Crystal  Symmetry  System  Functional  Remark  Result
YRhC2  Amm2  -  LDA+SOC  doubtful  mean Fermi velocity 3.508 10⁵ m/s
MgNi  P4/mmm  -  DFT-LDA  doubtful  mean Fermi velocity 4.532 10⁵ m/s
Ti2N  P-3m1  on the lattice of Hf2N  HSE06 hybrid DFT  -  mean Fermi velocity 3.444 10⁵ m/s
CsIrS2  R-3m  -  TPSS  -  mean Fermi velocity 2.626 10⁵ m/s
ScZrRuAu  P4mm  -  HSE12  doubtful  mean Fermi velocity 5.986 10⁵ m/s
Cu3Au-type VPt3  -  -2% [111] uniaxial strain  MN15-L  doubtful  mean Fermi velocity 2.944 10⁵ m/s
IrGe2  Fm-3m  -  WC  doubtful  mean Fermi velocity 7.297 10⁵ m/s
CdZn2Ga  P4/mmm  -  vdW-DF3-opt1  doubtful  mean Fermi velocity 12.54 10⁵ m/s
CuAl  Pmmm  lattice fixed to that of PtAl  DFT (PBEsol)  doubtful  mean Fermi velocity 8.708 10⁵ m/s
kotulskite (PdTe)  P6_3/mmc  -0.75% [0001] uniaxial strain  DFT (PBEsol)  doubtful  mean Fermi velocity 5.929 10⁵ m/s
Sc2RuNi  P4/mmm  at 10 GPa  HSE06 hybrid DFT  doubtful  mean Fermi velocity 4.738 10⁵ m/s
TiTaWAl  F-43m  -  SOGGA  -  mean Fermi velocity 2.013 10⁵ m/s; shear modulus (Hill average) 65.04 GPa; Young's modulus (Hill average) 175.5 GPa; elastic constant C11 239.6 GPa; elastic constant C12 171.4 GPa; elastic constant C44 100.0 GPa
AgSc2In  P4/mmm  -  DFT-LDA  doubtful  mean Fermi velocity 2.359 10⁵ m/s
CdNbNi2  P4/mmm  -  r2SCAN+rVV10  doubtful  mean Fermi velocity 3.849 10⁵ m/s
ZrS  P4/nmm  +1.6% biaxial strain in the (110) plane  r2SCAN meta-GGA  doubtful  mean Fermi velocity 4.617 10⁵ m/s
CuSnSb2  Cmmm  -  r2SCAN meta-GGA  doubtful  mean Fermi velocity 9.158 10⁵ m/s
MoRu  Pmma  -  DFT-LDA  doubtful  mean Fermi velocity 3.701 10⁵ m/s
WTa  Fd-3m  -  MS-B86bl  doubtful  mean Fermi velocity 6.906 10⁵ m/s
In2SnPb  I-4m2  -1% [010] uniaxial strain  PBEsol+D3(BJ)  doubtful  mean Fermi velocity 9.662 10⁵ m/s
Ti2VAu  P4/mmm  -  rSCAN  -  mean Fermi velocity 3.360 10⁵ m/s
Au2AgZn  P4/mmm  -  DFT-LDA  doubtful  mean Fermi velocity 12.09 10⁵ m/s
IrPt  P4/mmm  -  optB86b-vdW  doubtful  mean Fermi velocity 4.110 10⁵ m/s
MgTa2Zr  P4mm  -  DFT-LDA  doubtful  mean Fermi velocity 2.609 10⁵ m/s
AgLa2Y  I-4m2  lattice fixed to that of MgLa2Y  HSE06 hybrid DFT  -  mean Fermi velocity 2.567 10⁵ m/s
Pd3Rh  Pm-3m  lattice fixed to that of Pd3Ag  PBEsol+SOC  doubtful  mean Fermi velocity 2.417 10⁵ m/s
CuAu2Zn  P4/mmm  -  DFT (PBEsol)  doubtful  mean Fermi velocity 9.362 10⁵ m/s
Zr2TiGa  P4/mmm  lattice fixed to that of Zr2TiSn  DFT (PBEsol)  doubtful  mean Fermi velocity 2.336 10⁵ m/s
Ca2InSn  P4/mmm  -  OFR2  doubtful  mean Fermi velocity 7.002 10⁵ m/s
RuPb  Pm-3m  -  DFT (PBEsol)  -  mean Fermi velocity 5.014 10⁵ m/s
ZrPd2Mg  Fm-3m  -  DFT (PBEsol)  doubtful  mean Fermi velocity 5.491 10⁵ m/s
Al3Zr  P4/mmm  -  SCAN+rVV10  doubtful  mean Fermi velocity 4.525 10⁵ m/s
ZnRh2In  Fm-3m  lattice fixed to that of LiRh2In  HSE06 hybrid DFT  doubtful  mean Fermi velocity 8.712 10⁵ m/s